Calculated properties

With HSE, we obtain for the Mn-Sc pair (MnGa–ScGa) in hexagonal gallium nitride (charge +1, spin 3/2, about Cs symmetry, nucleus: Ga with 4 N at 1.93 to 1.98 Å, 3.25 Å from the atom with the most spin, mean of 2 alike) (remark: the isotropic part lacks core polarization) a principal ⁶⁹Ga hyperfine value (smallest in size) of 9.77 MHz, a principal ⁶⁹Ga hyperfine value (middle in size) of 10.4 MHz and a principal ⁶⁹Ga hyperfine value (largest in size) of 12.0 MHz.